* initially bare Si(100), with buckled dimers (p(2×2)), after adding 10.2 Cl per nm², one impact of a neutral 25 eV Xe atom, incident along the normal, aimed at a point 0.1 Å from the highest Si atom, on a line that passes 1.85 Å from Cl 1.0 Å above the top and 0.10 Å from Si at the top, slab at 0 K: r2SCAN+rVV10 on r2SCAN geometries (remark: not checked against measurements; one trajectory, not a mean) reaction energy for initial slab + free projectile → relaxed slab + outgoing species at rest 2.77 eV
* bare TiN(100) slab, one impact of a neutral 50 eV Ar atom, impacting along the normal, in-plane distances 1.08 Å from the uppermost N and 1.12 Å from Ti 0.2 Å below the top, at 0 K: RPBE on r2SCAN geometries (remark: not checked against measurements; one trajectory, not a mean) reaction energy for initial slab + free projectile → relaxed slab + outgoing species at rest 4.36 eV
* Cl/Si₀.₅Ge₀.₅(100)-(2×1) at a coverage of 1 Cl per dimer atom, one impact of a neutral 25 eV Kr atom, normal-incidence trajectory, lateral offset 0.53 Å from Cl (2.0 Å above top) and 1.22 Å from Ge (at top), T = 0 K: r2SCAN+rVV10 on r2SCAN geometries (remark: not checked against measurements; one trajectory, not a mean) reaction energy for initial slab + free projectile → relaxed slab + outgoing species at rest 5.41 eV
* hydroxylated monoclinic HfO2(001), with 7.6 bridging OH per nm², after adding 7.6 HF per nm², one impact of a neutral 50 eV Ar atom, incident along the normal, aimed at a point 0.1 Å from the highest Hf atom, on a line that passes 0.70 Å from F at the top and 1.99 Å from H at the top, slab at 0 K: PBEsol on r2SCAN geometries (remark: not checked against measurements; a longer run might end differently; an atom too slow to escape was removed all the same; one trajectory, not a mean) reaction energy for initial slab + free projectile → relaxed slab + outgoing species at rest 4.41 eV
* Cl-terminated Ge(100)-(2×1) (one Cl per dimer atom), one impact of a neutral 25 eV Ar atom, normal-incidence trajectory aimed 0.1 Å off the highest atom (Cl), 0.10 Å from Cl at height 2.0 Å above the top and 0.69 Å from top-level Ge, slab at 0 K: RPBE on r2SCAN geometries (remark: not checked against measurements; not converged with the k-mesh; one trajectory, not a mean) reaction energy for initial slab + free projectile → relaxed slab + outgoing species at rest 2.97 eV